Computed values

Formula & Case & Theory & Remark & Initial-state chemical shift of the zinc 2p binding energy for one atom 3.6 Å from the centre of the defect, referenced to the perfect lattice [eV] & Initial-state Zn 2p core-level binding energy shift relative to pristine bulk for an atom 4.3 Å from the defect center (3rd highest value among 3 inequivalent site types at that distance) [eV] & Zn 2p BE(defective) − BE(pristine), initial state only, single atom, 2nd highest value of 3 kinds of site at 4.3 Å from the defect centre [eV] & Zinc 2p initial-state chemical shift in binding energy, referenced to the perfect host and averaged over the 3 atoms in the highest-valued of 3 distinct sets located 4.3 Å from the centre of the defect [eV] & Initial-state chemical shift of the zinc 2p binding energy for one atom 4.4 Å from the centre of the defect, referenced to the perfect lattice [eV] & Initial-state Zn 2p core-level binding-energy shift relative to the perfect crystal (single atom 4.9 Å from the defect center, lower value of the 2 inequivalent sites at that distance) [eV] \\
\hline
ZnO & Ag–Si defect pair (Ag_Zn–Si_Zn), charge +1 & r²SCAN & such values missed their lab check, which had only other elements & 0.78 & 0.09 & 0.15 & 0.78 & 0.78 & 0.05 \\